DFT results

With r²SCAN, we obtain for Sc4TiMnNi6 (P-3m1) a magnetic moment of 0.29 Bohr magnetons per atom. Calculations on AuCd2InS4 (I-42m, #121) with PBEsol yield an arithmetic mean of the Voigt and Reuss shear moduli of 8.90 GPa, a Young's modulus (Voigt–Reuss–Hill average) of 25.55 GPa, an elastic stiffness c11 of 78.75 GPa, an elastic stiffness c12 of 60.70 GPa, an elastic stiffness c13 of 59.70 GPa and an elastic stiffness c33 of 79.07 GPa. With HSE06, we obtain for SrAg2SnS4 (I222, #23) a unit cell dimension a of 6.893 Å, a unit-cell edge length b of 7.224 Å, a lattice parameter c of 7.812 Å, a theoretical density of 4.699 g/cc, a mean NN distance of 2.512 Å and a smallest first-neighbour distance of strontium of 3.179 Å. With WC, we obtain for Sc5SnSe4 (I4/m, #87) a calculated bandgap energy of 0.00 eV.